Zr2Co2PSb [R3m] (at 3 GPa) was studied in SevenNet-l3i5 (machine-learned potential), where its V/N equals 17.3 A^3/atom.
Within DFT-r2SCAN, Sr2PdWO6 [Fm-3m] is found to have a V/N of 13.4 A^3/atom.